First-principles data

| Compound | Case | Theory | Remark | C_Q (e²qQ/h) of ¹⁷O [MHz] |
|---|---|---|---|---|
| a-In–Ga–Zn–O with cation ratio In:Ga:Zn = 2:3:1 | O atom (bonded to 2 Ga; 3.41 Å from the defect) at interstitial H (charge -1; as a hydroxyl; nearest metals Ga at 2.5 Å, In at 2.7 Å, In at 2.8 Å, In at 3.0 Å and Ga at 3.0 Å) | LAK on r2SCAN geometries | such values missed their lab check; a learned potential made the glass; it may ionize in a larger cell; metals trap two of the electrons, and in HSE06 such forms are almost never as stable as charge +1 | -5.35 |
| amorphous Ga-Zn mixed oxide with a molar Ga-to-Zn ratio of 5:1 | O atom (bonded to 3 Ga; 3.28 Å from the defect) at interstitial H (charge -1; as a hydroxyl; nearest metals Zn at 2.5 Å, Ga at 2.5 Å, Ga at 2.5 Å, Ga at 2.6 Å and Ga at 2.8 Å) | LAK on r2SCAN geometries | such values missed their lab check; a learned potential made the glass; metals trap two of the electrons; includes a lasting rearrangement of the glass | 4.18 |
| amorphous Ga-Zn mixed oxide with a molar Ga-to-Zn ratio of 2:1 | O atom (bonded to 3 Ga; 3.64 Å from the defect) (the higher in coupling of 2 such) at interstitial H (charge +1; as a hydroxyl; nearest metals Ga at 2.3 Å, Ga at 2.4 Å, Ga at 2.6 Å, Ga at 3.3 Å and Ga at 3.3 Å) | HSE06 on r2SCAN geometries | such values missed their lab check; a learned potential made the glass | 5.09 |
| amorphous In-Ga mixed oxide with a molar In-to-Ga ratio of 1:5 | O atom (bonded to 2 In and 1 Ga; 3.56 Å from the defect) at an O vacancy holding one H (charge +1; as H on metal; the missing O was bonded to 1 In and 2 Ga; nearest metals Ga at 1.6 Å, Ga at 2.0 Å, In at 2.5 Å, Ga at 3.3 Å and Ga at 3.6 Å) | HSE06 on r2SCAN geometries | such values missed their lab check; a learned potential made the glass | 6.44 |